Within PBEsol, a neutral aluminum-site vacancy in Al<sub>2</sub>SrTe<sub>4</sub> [No. 66] (28-atom cell, from the pure elements) is found to have a formation enthalpy of 2.79 eV.